crystal; space group; system; theory; result
BiSb3S6; -; two-dimensional (2D) nanosheet; r2SCAN+rVV10; calculated minimum direct band gap 1.242 eV
InAgCa6; P-6m2; -; GGA-PBEsol; V/N 31.2 Å³/atom